Relaxed structures from a DFT study of interstitial H in amorphous In-W oxide (In:W = 14:1)

They can include metastable forms and reference structures, such as a clean host or a free molecule. Learned potentials proposed many of the starting structures, and made any amorphous part.

A periodic cell (HIn56O96W4, charge +1), relaxed in HSE06:
157
Lattice="12.7187 0 0 0 12.7187 0 0 0 12.7187" pbc="T T T"
In 5.12 1.264 0.211
In 12.163 8.054 0.258
O 9.181 12.011 0.327
In 7.581 6.905 0.407
In 2.355 6.893 0.731
O 5.763 7.894 0.681
In 9.45 9.806 0.677
O 6.422 12.316 0.817
In 4.627 4.596 0.86
In 7.707 3.419 0.957
In 3.245 10.983 0.985
O 9.632 1.874 1.14
O 3.045 8.853 1.139
O 11.739 0.431 1.197
O 3.446 0.519 1.243
O 0.038 3.166 1.153
In 1.881 2.134 1.359
O 6.497 5.247 1.368
O 10.442 8.08 1.352
O 5.693 2.695 1.6
O 0.528 6.765 1.742
W 9.861 0.22 1.836
O 2.952 3.805 1.77
O 10.632 5.129 1.996
O 10.581 11.041 2.035
O 7.776 10.175 2.097
O 3.799 6.249 2.189
In 4.557 8.261 2.375
O 5.119 10.458 2.358
W 6.56 11.531 2.408
O 8.05 7.319 2.462
O 8.245 0.03 2.789
In 12.461 4.506 2.824
O 2.619 11.289 2.971
O 7.908 3.264 3.053
In 10.072 6.911 3.114
O 1.481 1.278 3.181
O 5.684 0.202 3.446
In 6.793 5.849 3.382
In 3.398 0.383 3.544
O 10.456 0.49 3.596
In 6.006 2.475 3.667
In 3.345 4.696 3.662
O 0.053 9.08 3.739
In 11.119 10.3 3.873
In 12.41 1.099 4.041
O 3.776 2.457 4.01
O 11.508 3.046 4.029
O 1.379 5.113 4.05
In 0.844 7.188 3.952
O 5.754 7.777 4.01
In 7.658 8.889 3.984
O 5.436 4.556 4.222
In 9.53 3.692 4.258
O 11.65 6.169 4.287
O 2.714 8.394 4.276
O 9.79 8.711 4.288
In 1.578 10.314 4.374
O 7.168 10.966 4.376
O 8.602 5.643 4.466
O 12.579 11.72 4.582
H 3.546 2.522 4.966
In 8.81 12.632 4.972
O 8.979 2.006 5.588
O 10.058 11.079 5.568
O 3.869 12.541 5.591
O 5.835 2.267 5.735
In 4.176 8.011 5.672
O 3.652 5.704 5.797
In 5.791 11.733 5.766
O 7.821 8.168 6.007
O 12.496 1.267 6.182
O 10.161 4.329 6.289
O 0.691 7.006 6.266
O 5.093 9.892 6.338
In 11.662 5.763 6.402
O 3.118 3.074 6.545
In 5.116 4.275 6.482
In 8.401 6.077 6.533
O 1.4 10.639 6.465
O 7.436 0.036 6.577
In 9.691 9.145 6.572
In 10.744 2.332 6.744
In 12.042 11.75 6.704
In 1.964 5.335 6.876
In 7.402 2.319 7.112
O 7.125 4.534 7.117
O 10.155 7.082 7.146
In 4.263 1.27 7.192
O 0.348 4.085 7.189
O 5.274 7.311 7.245
In 1.328 2.185 7.256
In 0.86 8.768 7.419
O 11.604 9.694 7.375
In 3.231 10.991 7.469
O 10.392 0.284 7.551
O 2.958 8.796 7.563
In 6.561 8.897 7.601
O 2.431 0.53 7.915
O 8.259 10.146 7.939
O 4.996 12.071 8.026
O 5.463 2.602 8.202
In 8.504 12.258 8.358
O 7.65 7.027 8.506
O 2.174 6.24 8.735
O 10.72 2.766 8.763
O 12.025 5.895 8.839
In 3.927 7.288 8.805
O 12.586 11.825 8.881
O 8.077 1.613 8.965
O 5.307 5.524 9.11
O 0.48 1.957 9.191
In 12.351 3.889 9.441
In 10.253 6.802 9.37
In 11.195 0.65 9.542
O 0.58 8.866 9.542
O 3.118 3.44 9.572
O 8.994 5.225 9.555
W 6.997 5.715 9.623
In 11.505 10.099 9.64
O 9.97 8.73 9.735
O 6.124 9.439 9.722
O 2.808 11.187 9.656
In 1.501 0.154 9.803
O 9.907 11.53 9.92
In 9.168 3.183 10.127
In 5.1 11.559 10.105
In 5.718 2.476 10.219
O 7.15 3.948 10.24
In 0.713 6.756 10.205
In 8.254 9.818 10.165
O 7.284 11.792 10.243
O 3.707 8.116 10.641
O 1.057 4.698 10.845
O 4.859 0.74 10.919
In 2.271 9.589 10.96
O 9.936 1.436 11.108
O 6.756 6.678 11.083
W 2.678 3.815 11.19
O 12.572 0.453 11.303
O 11.103 3.746 11.305
In 8.221 0.342 11.538
O 11.454 6.722 11.454
In 5.431 8.761 11.629
O 4.531 3.33 11.832
O 2.022 2.311 11.91
O 1.251 7.867 11.917
O 4.414 10.588 11.903
O 7.145 2.012 12.096
O 3.189 5.424 12.13
O 8.097 8.935 12.089
O 11.433 9.928 12.086
O 1.584 10.974 12.4
In 11.587 2.07 12.498
O 8.641 5.062 12.645
In 10.675 5.25 12.669
In 12.402 11.615 12.707

A periodic cell (HIn56O96W4, charge +1), relaxed in r2SCAN:
157
Lattice="12.7187 0 0 0 12.7187 0 0 0 12.7187" pbc="T T T"
In 5.169 1.389 0.104
In 12.396 11.611 0.056
In 12.139 8.033 0.285
O 9.313 11.992 0.294
In 7.553 6.934 0.507
O 6.484 12.267 0.616
In 2.344 6.979 0.717
O 5.702 7.876 0.712
In 9.458 9.792 0.667
In 3.278 11.029 0.9
In 7.684 3.467 1.014
In 4.593 4.641 0.981
O 3.447 0.576 1.108
O 0.095 3.238 1.092
O 3.021 8.92 1.107
O 9.749 1.887 1.165
O 11.87 0.468 1.311
In 1.774 1.97 1.269
O 10.358 7.989 1.312
O 6.485 5.272 1.504
O 5.586 2.771 1.638
O 0.501 6.738 1.736
W 9.892 0.201 1.851
H 2.268 4.414 1.946
O 2.9 3.681 1.972
O 10.541 5.057 2.05
O 10.653 11.024 2.026
O 7.811 10.164 2.07
O 3.713 6.224 2.165
O 5.123 10.434 2.244
W 6.552 11.539 2.283
In 4.477 8.244 2.412
O 8.226 0.085 2.645
O 8.007 7.345 2.552
In 12.424 4.503 2.827
O 2.523 11.352 2.826
O 5.607 0.199 3.139
O 7.898 3.167 3.068
In 10.036 6.894 3.148
O 1.521 1.392 3.218
In 3.408 0.38 3.452
In 6.724 5.854 3.51
O 10.426 0.429 3.648
In 6.023 2.385 3.683
O 0.106 9.048 3.761
O 1.428 5.069 3.94
In 0.932 7.154 3.943
In 11.172 10.278 3.877
In 12.414 1.065 4.002
O 11.519 3.003 4
O 5.731 7.752 4.028
In 7.624 8.948 4.015
O 3.94 2.253 4.244
In 9.544 3.649 4.219
O 2.782 8.458 4.185
In 3.29 4.25 4.275
O 11.687 6.164 4.281
O 9.806 8.721 4.289
In 1.627 10.353 4.333
O 7.183 11.1 4.294
O 8.621 5.59 4.44
O 12.631 11.722 4.537
O 5.516 4.462 4.558
In 8.807 12.572 4.981
O 3.785 12.349 5.49
O 6.075 1.433 5.553
O 8.961 1.985 5.572
O 10.146 11.056 5.599
In 4.199 8.102 5.662
O 3.586 5.846 5.851
In 5.844 11.806 5.883
O 7.902 8.078 5.991
O 5.418 9.786 6.135
O 12.427 1.238 6.163
O 10.176 4.333 6.265
O 0.762 7.001 6.268
In 4.078 1.629 6.418
O 2.733 3.368 6.371
In 11.715 5.755 6.4
In 8.551 6.014 6.514
O 1.375 10.667 6.453
In 9.761 9.117 6.571
In 12.041 11.749 6.711
O 7.641 12.532 6.684
In 10.676 2.311 6.786
In 5.292 4.951 6.805
In 7.322 2.246 7.01
In 1.953 5.322 7.044
In 1.2 2.21 7.246
O 7.302 4.515 7.186
O 10.225 7.069 7.203
O 5.338 7.213 7.191
O 0.219 4.116 7.282
In 0.949 8.783 7.41
O 11.657 9.666 7.42
In 3.145 11.283 7.426
O 3.089 8.912 7.499
O 10.408 0.284 7.623
In 6.656 8.865 7.564
O 5.284 2.857 7.708
O 2.568 0.728 7.801
O 8.374 10.034 8.001
O 5.063 11.953 7.955
In 8.549 12.219 8.469
O 7.697 6.996 8.575
O 10.609 2.763 8.808
O 2.251 6.351 8.801
In 4.001 7.455 8.82
O 7.862 1.601 8.926
O 12.042 5.929 8.887
O 12.651 11.851 8.897
O 5.308 5.538 9.044
O 0.451 1.971 9.218
In 10.239 6.755 9.437
In 12.229 3.896 9.484
O 0.672 8.896 9.533
In 11.19 0.622 9.607
O 3.283 3.43 9.561
In 11.56 10.08 9.642
O 2.813 11.303 9.622
O 8.947 5.173 9.746
W 7.013 5.7 9.693
O 6.119 9.341 9.671
In 1.529 0.242 9.838
In 5.385 2.564 9.786
O 10.047 8.677 9.892
O 9.964 11.467 9.955
In 5.13 11.579 10.01
In 8.979 3.059 10.152
O 6.96 3.867 10.184
In 0.729 6.778 10.234
In 8.282 9.739 10.171
O 7.307 11.716 10.282
O 1.095 4.662 10.747
O 3.709 8.118 10.712
O 4.936 0.831 10.778
In 2.293 9.65 10.93
O 9.824 1.373 11.106
W 2.682 3.788 11.184
O 6.675 6.634 11.152
O 11.048 3.725 11.341
O 12.521 0.48 11.359
O 11.483 6.665 11.489
In 8.087 0.296 11.675
In 5.484 8.802 11.659
O 2.013 2.251 11.837
O 4.432 10.633 11.819
O 4.494 3.365 11.889
O 1.233 7.923 11.92
O 8.01 8.929 12.113
O 11.448 9.906 12.135
O 7.21 2.067 12.229
O 3.052 5.328 12.259
O 1.602 11.086 12.309
In 11.527 2.066 12.532
O 8.578 5.108 12.673
In 10.621 5.241 12.707

A periodic cell (HIn56O96W4, charge +1), relaxed in HSE06:
157
Lattice="12.7187 0 0 0 12.7187 0 0 0 12.7187" pbc="T T T"
O 8.577 5.124 0.001
In 5.17 1.419 0.114
In 12.132 8.039 0.282
O 9.3 11.986 0.31
In 7.561 6.952 0.506
O 6.49 12.288 0.644
In 2.342 7.034 0.709
O 5.737 7.918 0.67
In 9.465 9.793 0.687
In 3.283 11.047 0.892
In 7.654 3.493 1.026
In 4.579 4.663 0.996
O 3.458 0.588 1.118
O 0.093 3.189 1.145
O 3.077 8.948 1.074
O 9.775 1.848 1.171
O 11.857 0.411 1.269
In 1.81 2.002 1.327
O 10.382 8.025 1.35
O 6.468 5.294 1.509
O 5.571 2.793 1.649
O 0.53 6.849 1.74
W 9.904 0.179 1.859
O 2.915 3.716 2.014
H 2.288 4.45 2.05
O 10.602 5.101 2.009
O 3.724 6.279 2.109
O 7.797 10.166 2.071
O 10.618 11.017 2.065
O 5.133 10.453 2.235
W 6.559 11.543 2.291
In 4.519 8.256 2.372
O 8.013 7.337 2.556
O 8.244 0.058 2.676
In 12.409 4.478 2.845
O 2.55 11.337 2.841
O 7.888 3.162 3.066
In 10.047 6.889 3.136
O 5.623 0.199 3.157
O 1.52 1.351 3.238
In 3.426 0.358 3.469
In 6.725 5.854 3.509
O 10.439 0.434 3.641
In 6.007 2.393 3.686
O 0.099 9.048 3.848
O 1.445 5.077 3.876
In 0.932 7.157 3.933
In 11.168 10.265 3.888
In 12.411 1.066 4.02
O 11.494 2.996 3.996
O 5.731 7.759 4.009
In 7.633 8.938 4.012
In 9.52 3.614 4.243
O 2.773 8.453 4.208
O 3.931 2.238 4.254
In 3.272 4.225 4.327
O 11.695 6.152 4.276
O 9.803 8.705 4.299
In 1.625 10.352 4.335
O 7.16 11.068 4.292
O 8.624 5.567 4.425
O 5.495 4.478 4.544
O 12.62 11.722 4.556
In 8.796 12.556 4.962
O 3.819 12.343 5.504
O 6.068 1.464 5.564
O 8.954 1.962 5.577
O 10.129 11.047 5.583
In 4.207 8.108 5.657
O 3.58 5.823 5.883
In 5.845 11.773 5.894
O 7.897 8.06 5.993
O 12.408 1.257 6.166
O 5.422 9.766 6.174
O 10.177 4.308 6.268
O 0.752 6.981 6.282
In 4.079 1.627 6.418
O 2.716 3.36 6.367
In 11.71 5.734 6.382
O 1.391 10.668 6.449
In 8.554 6.002 6.488
In 9.751 9.104 6.558
In 12.024 11.745 6.693
O 7.631 12.498 6.658
In 10.645 2.283 6.803
In 5.294 4.954 6.807
In 7.304 2.26 7.006
O 7.295 4.505 7.129
In 1.947 5.332 7.073
In 1.185 2.221 7.228
O 10.224 7.043 7.184
O 5.323 7.212 7.202
O 0.228 4.136 7.284
In 0.946 8.785 7.375
O 11.654 9.66 7.379
In 3.146 11.278 7.429
O 3.072 8.893 7.487
O 10.409 0.262 7.619
In 6.668 8.841 7.581
O 5.261 2.864 7.721
O 2.554 0.729 7.759
O 8.38 10.017 7.994
O 5.051 11.921 7.978
In 8.542 12.206 8.444
O 7.709 6.944 8.566
O 7.95 1.59 8.847
O 10.643 2.735 8.817
O 2.243 6.342 8.829
In 3.976 7.45 8.805
O 12.019 5.908 8.916
O 12.623 11.85 8.864
O 5.324 5.526 9.047
O 0.49 1.991 9.203
In 10.216 6.736 9.411
In 12.234 3.884 9.495
O 0.656 8.899 9.499
In 11.161 0.595 9.607
O 3.251 3.46 9.603
In 11.545 10.058 9.576
O 2.782 11.321 9.615
W 7.023 5.674 9.691
O 6.19 9.319 9.69
In 1.499 0.237 9.759
In 5.299 2.644 9.806
O 8.954 5.143 9.763
O 10.051 8.656 9.852
O 9.967 11.436 9.925
In 5.145 11.638 10.026
In 8.983 3.024 10.11
O 6.969 3.831 10.142
In 0.695 6.79 10.23
In 8.307 9.747 10.179
O 7.324 11.743 10.283
O 3.718 8.181 10.667
O 4.963 0.882 10.782
O 1.072 4.677 10.76
In 2.269 9.662 10.9
O 9.805 1.359 11.095
O 6.705 6.59 11.144
W 2.648 3.832 11.221
O 12.52 0.485 11.317
O 11.074 3.693 11.361
O 11.477 6.67 11.506
In 5.472 8.842 11.636
In 8.079 0.304 11.706
O 4.46 10.679 11.801
O 2.004 2.322 11.911
O 4.483 3.406 11.904
O 1.227 7.936 11.893
O 8.074 8.918 12.11
O 11.448 9.907 12.155
O 7.214 2.07 12.274
O 3.02 5.35 12.275
O 1.612 11.062 12.312
In 11.543 2.047 12.548
In 10.612 5.226 12.676
In 12.41 11.61 12.707

A periodic cell (HIn56O96W4, charge -1), relaxed in r2SCAN:
157
Lattice="12.7187 0 0 0 12.7187 0 0 0 12.7187" pbc="T T T"
In 5.125 1.281 0.073
In 12.4 11.629 0.073
In 12.166 8.003 0.29
O 9.293 11.982 0.319
In 7.544 7.049 0.488
O 5.668 7.855 0.704
In 9.461 9.822 0.671
O 6.437 12.179 0.656
In 2.388 6.837 0.777
In 7.727 3.173 1
In 4.704 4.571 0.958
In 3.269 10.975 0.963
O 3.441 0.532 1.124
O 3.008 8.833 1.141
O 9.738 1.871 1.188
O 0.107 3.232 1.16
O 11.829 0.478 1.303
In 1.892 2.144 1.323
O 6.682 5.209 1.342
O 10.581 8.28 1.54
O 5.708 2.652 1.613
O 0.547 6.675 1.795
W 9.875 0.198 1.884
O 3.058 3.709 1.91
O 10.551 5.184 1.948
O 7.831 10.161 2.13
O 10.659 11.077 2.055
O 3.842 6.173 2.267
O 5.129 10.382 2.308
W 6.542 11.521 2.323
In 4.487 8.235 2.442
O 8.031 7.392 2.545
O 8.19 0.099 2.648
In 12.466 4.596 2.765
O 2.565 11.342 2.887
O 7.912 3.164 3.1
In 10.054 6.943 3.135
O 5.581 0.164 3.185
O 1.506 1.374 3.202
In 6.789 5.823 3.403
In 3.394 0.428 3.462
O 10.398 0.481 3.675
In 6.004 2.4 3.692
O 0.108 9.078 3.8
O 11.524 3.076 3.945
In 3.35 4.434 3.895
In 11.161 10.281 3.883
In 12.397 1.129 4.001
In 0.913 7.183 3.981
O 5.769 7.729 4.019
In 7.617 8.959 4.048
O 1.389 5.095 4.119
In 9.554 3.669 4.241
O 2.772 8.477 4.189
O 3.908 2.328 4.267
O 11.659 6.186 4.281
O 7.217 11.127 4.348
O 5.547 4.487 4.446
O 8.643 5.62 4.424
O 9.804 8.743 4.353
In 1.609 10.387 4.374
O 12.608 11.762 4.539
In 8.801 12.601 5.015
O 6.077 1.45 5.548
O 3.761 12.395 5.513
O 8.974 2.008 5.62
In 4.207 8.107 5.628
O 10.151 11.091 5.628
O 3.614 5.85 5.743
In 5.823 11.837 5.882
O 7.891 8.102 6.007
O 5.434 9.795 6.067
O 12.395 1.279 6.172
O 0.71 7.063 6.249
O 10.143 4.364 6.282
In 4.062 1.686 6.4
In 11.684 5.783 6.404
O 2.761 3.381 6.533
In 8.514 6.049 6.505
O 1.326 10.69 6.482
In 9.755 9.139 6.596
In 12.02 11.776 6.731
O 7.616 12.586 6.713
In 5.233 4.919 6.757
In 10.667 2.37 6.863
In 1.923 5.326 6.854
In 7.323 2.262 7.033
O 7.254 4.54 7.129
O 0.176 4.128 7.247
O 10.198 7.089 7.216
O 5.313 7.233 7.156
In 1.197 2.224 7.253
In 3.111 11.301 7.435
In 0.939 8.79 7.457
In 6.621 8.886 7.55
O 3.082 8.963 7.472
O 11.637 9.686 7.473
O 10.393 0.328 7.667
O 5.314 2.823 7.721
O 2.535 0.706 7.828
O 8.344 10.067 7.992
O 5.05 11.89 7.951
O 7.642 7.036 8.535
In 8.532 12.249 8.478
O 2.177 6.419 8.633
In 3.959 7.448 8.766
O 10.558 2.83 8.881
O 12.041 5.958 8.877
O 12.618 11.87 8.922
O 7.797 1.629 9.007
O 5.265 5.585 9.001
O 0.423 1.977 9.204
In 12.277 3.927 9.479
In 10.252 6.793 9.453
In 11.208 0.687 9.635
O 3.384 3.375 9.581
O 0.653 8.906 9.582
O 2.773 11.269 9.644
O 8.919 5.251 9.734
W 6.973 5.728 9.656
O 6.067 9.341 9.654
In 11.533 10.119 9.707
In 1.544 0.262 9.844
In 5.525 2.416 9.803
O 10.004 8.715 9.894
In 5.071 11.53 10.011
O 9.902 11.525 10.007
O 6.915 3.913 10.118
In 0.762 6.773 10.221
In 8.227 9.761 10.152
O 7.241 11.72 10.229
In 8.967 3.138 10.347
O 4.74 0.764 10.733
O 1.244 4.713 10.676
O 3.68 8.104 10.664
In 2.271 9.622 10.98
O 6.656 6.649 11.132
O 9.905 1.394 11.164
W 2.788 3.793 11.179
O 12.59 0.474 11.368
O 11.344 3.759 11.357
O 11.496 6.684 11.476
In 8.194 0.219 11.58
In 5.443 8.772 11.638
O 2.027 2.304 11.849
O 4.38 10.586 11.847
O 4.563 3.297 11.903
O 1.268 7.841 11.97
O 7.085 1.847 12.088
O 7.909 9.146 12.122
O 11.46 9.927 12.092
O 3.232 5.371 12.205
O 8.787 4.082 12.258
O 1.582 10.991 12.409
In 11.583 2.101 12.57
In 10.461 5.221 12.591
H 9.139 6.709 12.55

A periodic cell (HIn56O96W4, charge -1), relaxed in HSE06:
157
Lattice="12.7187 0 0 0 12.7187 0 0 0 12.7187" pbc="T T T"
In 12.418 11.622 0.002
In 5.132 1.308 0.084
In 12.151 8 0.281
O 9.278 11.976 0.332
In 7.55 7.051 0.489
O 5.703 7.895 0.667
In 9.456 9.825 0.687
O 6.431 12.186 0.692
In 2.379 6.892 0.792
In 7.726 3.179 1.006
In 4.698 4.584 0.979
In 3.278 10.992 0.96
O 3.457 0.543 1.136
O 3.052 8.859 1.133
O 11.812 0.422 1.247
O 9.752 1.842 1.197
O 0.099 3.184 1.213
O 6.677 5.221 1.346
In 1.908 2.157 1.387
O 10.576 8.287 1.534
O 5.702 2.676 1.618
O 0.552 6.744 1.792
W 9.883 0.18 1.888
O 3.073 3.721 1.943
O 10.591 5.223 1.91
O 7.815 10.156 2.138
O 10.624 11.066 2.086
O 3.851 6.208 2.225
O 5.134 10.393 2.316
W 6.544 11.521 2.339
In 4.532 8.241 2.409
O 8.034 7.382 2.551
O 8.21 0.069 2.675
In 12.447 4.591 2.767
O 2.588 11.331 2.901
O 7.91 3.149 3.097
In 10.061 6.943 3.12
O 5.6 0.165 3.209
O 1.502 1.325 3.223
In 6.798 5.821 3.4
In 3.412 0.409 3.477
O 10.413 0.483 3.663
In 5.995 2.41 3.696
O 11.504 3.08 3.935
In 3.34 4.425 3.922
O 0.099 9.079 3.853
In 11.157 10.276 3.894
In 12.392 1.142 4.026
In 0.909 7.185 3.986
O 5.771 7.74 4.009
In 7.627 8.95 4.048
O 1.388 5.108 4.062
O 2.757 8.471 4.22
O 3.903 2.317 4.264
In 9.536 3.632 4.264
O 11.659 6.188 4.276
O 5.528 4.503 4.411
O 8.65 5.595 4.409
O 9.802 8.733 4.353
In 1.603 10.386 4.37
O 7.199 11.102 4.355
O 12.598 11.764 4.563
In 8.793 12.588 5
O 3.795 12.401 5.529
O 6.071 1.494 5.566
O 8.968 1.984 5.628
In 4.211 8.119 5.628
O 10.136 11.083 5.615
O 3.609 5.824 5.772
In 5.825 11.815 5.9
O 7.892 8.085 6.007
O 5.432 9.784 6.109
O 12.374 1.305 6.175
O 10.15 4.341 6.284
O 0.711 7.039 6.269
In 4.057 1.697 6.391
In 11.687 5.761 6.384
O 2.732 3.368 6.514
In 8.525 6.033 6.48
O 1.347 10.69 6.474
In 9.752 9.125 6.589
In 12.009 11.769 6.716
O 7.608 12.562 6.692
In 5.244 4.937 6.755
In 10.631 2.345 6.888
In 1.934 5.326 6.907
In 7.304 2.266 7.052
O 7.248 4.527 7.059
In 1.178 2.235 7.241
O 10.201 7.062 7.199
O 5.295 7.236 7.166
O 0.19 4.155 7.26
In 0.937 8.795 7.427
O 11.64 9.679 7.437
In 3.114 11.299 7.439
O 3.066 8.945 7.473
In 6.635 8.866 7.561
O 10.41 0.307 7.66
O 5.284 2.839 7.734
O 2.517 0.706 7.798
O 8.353 10.056 7.979
O 5.036 11.87 7.972
O 7.642 6.986 8.521
In 8.541 12.25 8.455
O 2.187 6.398 8.678
In 3.946 7.45 8.766
O 7.934 1.619 8.937
O 10.583 2.816 8.895
O 12.025 5.943 8.909
O 12.598 11.86 8.892
O 5.282 5.573 9.002
O 0.437 1.987 9.191
In 10.235 6.773 9.435
In 12.272 3.919 9.492
In 11.194 0.673 9.63
O 3.314 3.42 9.625
O 0.649 8.91 9.554
O 2.759 11.287 9.642
O 8.921 5.226 9.737
W 6.985 5.704 9.653
O 6.132 9.33 9.663
In 11.526 10.099 9.665
In 1.51 0.245 9.77
In 5.353 2.55 9.825
O 10.008 8.697 9.846
O 9.913 11.498 9.974
In 5.087 11.591 10.023
O 6.919 3.872 10.063
In 8.258 9.781 10.147
In 0.73 6.794 10.219
O 7.26 11.744 10.225
In 8.958 3.101 10.332
O 3.705 8.159 10.641
O 4.773 0.817 10.74
O 1.206 4.738 10.707
In 2.268 9.633 10.959
O 6.682 6.602 11.126
O 9.909 1.371 11.16
W 2.733 3.848 11.231
O 12.608 0.471 11.326
O 11.375 3.735 11.383
O 11.479 6.684 11.486
In 8.193 0.224 11.595
In 5.461 8.821 11.619
O 4.409 10.628 11.832
O 2.011 2.383 11.934
O 4.55 3.343 11.9
O 1.262 7.855 11.954
O 7.103 1.832 12.149
O 7.953 9.157 12.107
O 11.468 9.923 12.085
O 8.798 4.048 12.25
O 3.19 5.389 12.242
O 1.597 10.969 12.414
H 9.129 6.703 12.541
In 11.595 2.082 12.581
In 10.454 5.203 12.568

A periodic cell (HIn56O96W4, charge -1), relaxed in r2SCAN:
157
Lattice="12.7187 0 0 0 12.7187 0 0 0 12.7187" pbc="T T T"
In 10.654 5.283 0.01
In 5.164 1.387 0.083
In 12.182 8.196 0.346
In 12.469 11.452 0.296
O 9.261 11.99 0.312
In 7.521 6.91 0.492
In 9.409 9.784 0.643
O 6.466 12.277 0.607
O 5.703 7.903 0.696
In 2.308 6.949 0.768
In 3.251 11.055 0.84
In 7.681 3.452 1.001
O 3.018 8.945 1.016
O 3.449 0.569 1.088
O 0.043 3.215 1.141
In 4.51 4.612 1.057
O 9.68 1.881 1.162
O 10.366 8.022 1.32
O 11.786 0.412 1.435
In 1.852 2.139 1.35
H 0.203 9.965 1.367
O 6.437 5.255 1.472
O 5.647 2.727 1.619
O 0.487 6.799 1.823
W 9.859 0.189 1.872
O 2.925 3.735 2.045
O 7.74 10.137 2.042
O 10.579 5.077 2.064
O 10.453 10.996 2.118
O 3.712 6.301 2.199
O 5.074 10.463 2.234
W 6.532 11.543 2.274
In 4.462 8.298 2.379
O 8.002 7.322 2.532
O 8.174 0.096 2.682
In 12.472 4.527 2.847
O 2.453 11.346 2.766
O 5.581 0.19 3.139
O 7.895 3.211 3.076
In 10.03 6.902 3.147
O 1.502 1.37 3.224
In 3.388 0.356 3.412
In 6.717 5.834 3.481
O 10.371 0.466 3.681
In 6.013 2.379 3.661
In 11.151 10.27 3.904
In 12.388 1.078 4.008
O 11.525 3.025 4.026
In 0.902 7.164 4.015
O 5.725 7.744 3.99
In 7.595 8.932 4.022
In 3.23 4.252 4.112
O 1.336 5.085 4.142
O 2.768 8.503 4.147
O 3.925 2.231 4.226
In 9.549 3.656 4.237
O 0.055 9.032 4.168
O 11.634 6.175 4.326
O 9.764 8.722 4.296
O 7.164 11.079 4.278
O 8.607 5.591 4.447
In 1.615 10.398 4.351
O 5.489 4.452 4.51
O 12.6 11.742 4.517
In 8.778 12.571 4.971
O 3.777 12.272 5.418
O 6.078 1.437 5.528
O 8.97 1.994 5.603
In 4.177 8.086 5.622
O 10.126 11.059 5.62
O 3.565 5.854 5.792
In 5.818 11.768 5.862
O 7.892 8.062 6.003
O 5.447 9.733 6.067
O 12.445 1.225 6.201
In 4.061 1.658 6.324
O 10.158 4.325 6.302
O 0.725 6.977 6.33
O 2.69 3.366 6.355
In 11.695 5.735 6.442
In 8.536 6.02 6.517
O 1.328 10.726 6.487
In 9.747 9.115 6.6
In 5.25 4.938 6.734
In 12.015 11.752 6.74
O 7.611 12.53 6.664
In 10.698 2.308 6.816
In 7.309 2.267 6.989
In 1.925 5.273 6.975
O 7.265 4.524 7.158
O 10.211 7.06 7.229
O 5.314 7.196 7.164
In 1.223 2.159 7.361
O 0.191 4.042 7.363
In 0.899 8.809 7.395
O 3.039 8.877 7.435
In 3.089 11.375 7.426
O 11.627 9.692 7.464
In 6.623 8.85 7.557
O 10.42 0.276 7.657
O 2.688 0.77 7.689
O 5.264 2.864 7.666
O 5.072 11.86 7.923
O 8.327 10.047 7.971
In 8.523 12.228 8.447
O 7.659 6.974 8.565
In 3.926 7.404 8.749
O 10.616 2.734 8.848
O 2.209 6.268 8.784
O 7.856 1.605 8.894
O 12.003 5.878 8.937
O 5.266 5.521 9.015
O 12.631 11.811 9.038
O 0.479 1.852 9.348
In 12.242 3.838 9.542
In 10.219 6.728 9.476
O 0.668 8.866 9.532
O 3.258 3.428 9.584
O 2.814 11.308 9.582
In 11.175 0.588 9.668
In 5.328 2.55 9.736
O 8.907 5.15 9.744
W 6.964 5.678 9.668
O 6.126 9.331 9.656
In 11.527 10.07 9.747
O 9.99 8.664 9.801
O 9.874 11.463 9.944
In 5.101 11.572 9.983
O 6.912 3.843 10.145
In 8.261 9.759 10.147
In 8.95 3.046 10.163
In 0.71 6.763 10.248
In 1.424 0.078 10.254
O 7.255 11.732 10.268
O 3.716 8.102 10.639
O 4.896 0.831 10.753
O 1.075 4.652 10.793
In 2.311 9.621 10.887
O 9.793 1.374 11.113
O 6.636 6.599 11.139
W 2.674 3.785 11.219
O 11.044 3.718 11.394
O 12.39 0.399 11.544
O 11.491 6.74 11.536
In 5.475 8.773 11.618
In 8.073 0.282 11.665
O 4.431 10.613 11.785
O 1.98 2.252 11.879
O 4.46 3.349 11.922
O 1.247 7.921 11.929
O 11.344 9.961 12.006
O 7.99 8.907 12.077
O 1.655 11.297 12.054
O 7.206 2.075 12.176
O 3.053 5.351 12.243
In 11.494 2.042 12.607
O 8.597 5.114 12.695
